Calculated properties

At the TASK level, a free-standing 2D crystal of orthorhombic lanthanum iodide (#63) (3-layer slab) shows a calculated minimum vertical band gap of 2.994 eV.
According to r2SCAN+rVV10, an In-for-Ti substitution in orthorhombic SnTiS2Se2 (#44) (site fraction 1/6) has a substitutional energy of 2.82 eV.
At the HSE06 level, a neutral vacancy on the Zn sublattice in tetragonal ZnAgMn (#129) (cell size N_atoms = 24) shows an electronic density of states near the Fermi level (within about 0.4 eV) of 0.282 states/eV per atom, a spin polarization around the Fermi energy of -25.59 %, a net spin magnetization integrated over the cell of 29.72 μ_B and a maximum atom-resolved spin moment of 3.832 μ_B.
At the optB88-vdW level, Pt substituting for Al in L12 TiAl3 (Pm-3m) (1 in 24) (remark: doubtful: it includes the strain energy of another functional's geometry) shows a substitutional energy of -2.34 eV.